Computed values

Task: estimate the r²SCAN+U and HSE06 result for Fe2AgF8 [C2/m].
Answer: high-frequency relative permittivity 3.01, lattice contribution to the static dielectric constant 5.71, refractive index 1.74, birefringence δ 0.244, R (below Eg) 0.072 and αe 13.1 Å³ per formula unit

Task: estimate the r2SCAN result for Zr2In2MnS6 [C2/m].
Answer: maximum phonon wavenumber 336 cm^-1, maximum longitudinal phonon frequency at the Gamma point 328 cm^-1, average phonon frequency 166 cm^-1, ΘD from the first moment of the phonon DOS 318 K, maximum phonon gap 0 cm^-1 and ZPVE 30.8 meV atom⁻¹

Task: estimate the r²SCAN+rVV10 and r²SCAN result for CdInAsS [R3m].
Answer: electron Fröhlich parameter αe 0.176, electron polaron binding energy Ep 5.8 meV, electron polaron effective mass 0.064 m_e, αh 0.453, stabilisation energy of the hole polaron 15 meV and polaronic hole mass 0.50 m_e

Task: estimate the r²SCAN+rVV10 result for GaCs3Se3 [P21/c] (temperature: 300 K).
Answer: frequency below which phonons contribute 50% of κL 18 cm^-1 and frequency below which phonons contribute 90% of κL 67 cm^-1

Q: What does r²SCAN + spin-orbit coupling give for hole carriers in V2Ba3S8 [R-3m]?
A: The thermoelectric power (TEP) at room temperature with doping of 1e+18 per cubic centimetre is 528 μV/K, the thermoelectric power (TEP) at room temperature with doping of 1e+19 per cubic centimetre is 331 μV/K, the thermoelectric power (TEP) at room temperature with doping of 1e+20 per cubic centimetre is 151 μV/K and the thermoelectric power (TEP) at room temperature with doping of 1e+21 per cubic centimetre is 82 μV/K.

Task: estimate the r2SCAN result for brannerite-type ZnV2O6 [C2/m].
Answer: frequency ω of the strongest infrared-active mode 523 cm^-1, intensity of the strongest infrared line 4578 km/mol, IR intensity summed over all modes 11146 km/mol and max. polar LO freq. 987 cm^-1

Q: What does HSE06 + spin-orbit coupling give for holes in Zn2InO2(PO4) [C2/c]?
A: The thermoelectric power (TEP) at room temperature with doping of 1e+18 per cubic centimetre is 698 μV/K, the thermoelectric power (TEP) at room temperature with doping of 1e+19 per cubic centimetre is 500 μV/K, the thermoelectric power (TEP) at room temperature with doping of 1e+20 per cubic centimetre is 306 μV/K and the thermoelectric power (TEP) at room temperature with doping of 1e+21 per cubic centimetre is 140 μV/K.

Task: estimate the HSE06 + spin-orbit coupling result for hole carriers in ZrAg3F7 [Cm] (remark: The holes are so heavy that they may hop rather than move in bands, which the calculation assumes).
Answer: thermoelectric power (TEP) at 900 K with doping of 1e+18 per cubic centimetre 876 μV/K, thermoelectric power (TEP) at 900 K with doping of 1e+19 per cubic centimetre 677 μV/K, thermoelectric power (TEP) at 900 K with doping of 1e+20 per cubic centimetre 479 μV/K and thermoelectric power (TEP) at 900 K with doping of 1e+21 per cubic centimetre 279 μV/K

Q: What does r2SCAN give for Nd(OH)3 [P63/m]?
A: The maximum phonon wavenumber is 3805 cm^-1, the maximum longitudinal phonon frequency at the Gamma point is 3805 cm^-1, the average phonon frequency is 859 cm^-1, the ΘD from the first moment of the phonon DOS is 1648 K, the maximum phonon gap is 3016 cm^-1 and the ZPVE is 159.8 meV atom⁻¹.

Q: What does r2SCAN give for AgPdSn2F11 [C2/m] (remark: has imaginary modes)?
A: The largest imaginary phonon frequency is -38 cm^-1, the maximum phonon wavenumber is 642 cm^-1 and the maximum longitudinal phonon frequency at the Gamma point is 642 cm^-1.

Task: estimate the r²SCAN + spin-orbit coupling result for Pt2Si [P-62m] (remark: The undoped crystal's own electrons and holes change the coefficient by 10 μV/K or more up to 10²¹ per cm³ at 300 K, up to 10²¹ at 600 K and up to 10²¹ at 900 K, and the second set's often at heavier doping and lower temperature too. Those values hang on the overlap, and on giving electrons and holes the same relaxation time. HSE06 gives these bands no gap).
Answer: Seebeck coefficient at zero doping and 300 K with 1/τ(E) ∝ DOS(E) -3 μV/K, Seebeck coefficient at zero doping and 600 K with 1/τ(E) ∝ DOS(E) -6 μV/K and Seebeck coefficient at zero doping and 900 K with 1/τ(E) ∝ DOS(E) -15 μV/K

Q: What does r²SCAN + spin-orbit coupling give for Sn2Zn2SbP3 [C2] (remark: The undoped crystal's own electrons and holes change the coefficient by 10 μV/K or more up to 10¹⁸ per cm³ at 900 K, and the second set's often at heavier doping and lower temperature too. Those values hang on the gap, and on giving electrons and holes the same relaxation time. r2SCAN usually makes a gap too narrow. HSE06 gives these bands a gap of 1.00 eV)?
A: The intrinsic S at 600 K is -270 μV/K and the intrinsic S at 900 K is -163 μV/K.